* Cs2PbI2Br2 in I4/mmm: r2SCAN+rVV10 E_f -1.5 eV atom⁻¹
* CoPtBe2 in Fm-3m: DFT (r2SCAN) avg. Bader vol. (Co) 12.5 Å3, avg. Bader vol. (Pt) 23.8 Å3, avg. Bader vol. (Be) 1.9 Å3